Computed values

Calculations on CMgNiRh2 in P4/mmm, No. 123 with MACE-MPA-0 (machine-learned potential) yield a lowest optical phonon frequency at Γ (imaginary shown as negative) of 78.58 cm-1.